With LAK on r2SCAN geometries, we obtain for an O atom (bonded to 2 In and 2 Zn at 1.96 to 2.20 Å) in amorphous InGaZnO$_4$ generated with a cooling rate of 270 K/ps (quenched, defect-free, sample ID 6) (remark: such values missed their lab check; a learned potential made the glass) a quadrupole coupling C_Q of ¹⁷O of 3.22 MHz.

Calculations on a freestanding HfO$_2$ membrane with (011) faces and 8 cation layers, derived from the monoclinic P21/c polymorph (with 3 NH in place of 3 O per face in a 37 Å² surface unit cell) with one-shot HSE06 on r2SCAN+rVV10 orbitals and geometries (remark: not checked against measurements; sensitive to the arrangement of H; the k-mesh can miss a band edge) yield an electron affinity (from the bulk band edge, mean of both faces) of 0.59 eV.

With r2SCAN-D4//PBE0-D3(BJ), we obtain for the gas-phase reaction NbEt5 + H2O → NbEt4(OH) + C2H6 (remark: not checked against measurements) a reaction enthalpy at 298 K of -170.4 kJ/mol.

With transition-state theory on rev-vdW-DF2//r2SCAN+rVV10, we obtain for the reaction [C2H6N]* + Ru(tmm)(CO)3 → [C2H6N]Ru(tmm)(CO)2* + CO (Ru(tmm)(CO)3 = tricarbonyl(trimethylenemethane)ruthenium) at a full inhibitor layer of bis(dimethylamino)dimethylsilane (bound by SiMe2(NMe2)2 → SiC4H12N* + C2H6N*; 1.3 per nm²) on bare C54 TiSi$_2$(001) surface (supercell area 1.57 nm², p$_{gas}$ = 10 Pa) (remark: not checked against measurements; a higher saddle may lie on the way; from a constrained structure, not a true saddle; the constraint may raise the top; the slab has a lower form; the true top may be higher; with estimated vibrations) a Arrhenius activation energy of the reaction from the adsorbed state (250 °C) of 3.47 eV, a log10 of the rate constant of the reaction from the adsorbed state in s⁻¹ (250 °C) of -20.4 and a log10 of the reaction probability per collision (250 °C) of -31.3.

With rev-vdW-DF2, we obtain for Ti(cyclo[CCHCHCHCH])(N(CH3)2)3 adsorbed on N/Ti-terminated TiN(100) (remark: this method missed its lab check) a formation energy (against Ti(s), CH4(g), NH3(g) and H2(g)) of 7.51 eV.

With rev-vdW-DF2//r2SCAN+rVV10, we obtain for a neutral Ge atom on C's site in H-covered diamond(111) (cell area 0.88 nm²) (remark: r2SCAN+rVV10 missed its lab check) a segregation energy from the eighth atomic layer to the top atomic layer (negative if favourable) of -2.70 eV, a segregation energy from the eighth atomic layer to the second atomic layer (negative if favourable) of -1.80 eV, a segregation energy from the eighth atomic layer to the third atomic layer (negative if favourable) of -0.72 eV and a segregation energy from the eighth atomic layer to the fourth atomic layer (negative if favourable) of -0.14 eV.

With r2SCAN on HSE06 geometries, we obtain for a defect pair of aluminum substituting for silicon and interstitial hydrogen in β-silicon nitride (charge -1, spin 1/2, about Cs symmetry, nucleus: Si with 4 N at 1.73 to 1.74 Å, 2.74 Å from the atom with the most spin) (remark: this charge is never the stable one; the isotropic part lacks core polarization) an isotropic ²⁹Si hyperfine coupling a of -2.65 MHz and an axial ²⁹Si hyperfine coupling b (A∥ = a + 2b) of -0.49 MHz.

With RPBE, we obtain for nickel–aluminum divacancy in nickel monoaluminide in #221 (remark: the same calculation in r2SCAN missed its lab check on diffusion in compounds; its lowest form is 2 × Ni vacancy plus Ni on Al's site) an effective formation energy (stoichiometric crystal at 300 °C) of 1.64 eV.

Calculations on the reaction O-H* + Zr(NMe2)4 → O-Zr(NMe2)3* + HNMe2 (Zr(NMe2)4 = tetrakis(dimethylamido)zirconium) on Cu$_2$O(100) with 5.6×10¹⁴ cm⁻² bridging OH (copper native oxide model) (supercell area 1.43 nm², p$_{gas}$ = 10 Pa) with transition-state theory on optB88-vdW//r2SCAN+rVV10 (remark: r2SCAN+rVV10 missed its lab check on sticking probabilities; a higher saddle may lie on the way; an upper limit; includes a rearrangement of the surface; no saddle was found) yield a log10 of the net rate per site in s⁻¹, ignoring competing reactions (150 °C) of 4.2, a log10 of the net rate per site in s⁻¹, ignoring competing reactions (250 °C) of 4.1, a log10 of the net rate per site in s⁻¹, ignoring competing reactions (350 °C) of 4.1 and a log10 of the net rate per site in s⁻¹, ignoring competing reactions (450 °C) of 4.1.

Calculations on Ti-doped monoclinic Hf$_{0.5}$Zr$_{0.5}$O$_2$ (P21/c) with 6.25% of cation sites substituted (on a (111) polar-phase template at 0% epitaxial strain, in its own energetically favored orientation, one Hf$_{15}$Zr$_{15}$Ti$_2$O$_{64}$ quasirandom configuration) with r2SCAN (remark: not checked against measurements; the monoclinic phase is strongly distorted) yield an energy relative to the polar Pca21 film of 9.9 meV per formula unit.

With DD-PBE0, we obtain for a single F-for-O substitution in an amorphous oxide with cation composition In:Ga:Zn = 5:1:6 (remark: a learned potential made the glass; not checked against measurements; the sites that gave a value needn't be typical) a standard deviation over sites of the reaction energy of filling the O vacancy (from ½F2, charge +2 when empty and +1 when filled, Fermi level at the conduction band minimum) of 0.41 eV.

Calculations on the reaction AlI2* + F* + SiI4(g) → AlI3* + SiFI3(g) at a top Al atom (originally bonded to 2 O and 2 F) on amorphous Al$_2$O$_3$ film surface carrying 7.2 fluorine atoms per nm² (1.11 nm² supercell) with RPBE//r2SCAN+rVV10 (remark: not checked against measurements; a state may be metastable; one patch of a glass that a learned potential made; the surface is metastable, as it has a lower form) yield a reaction energy of the ligand's uptake of 0.82 eV.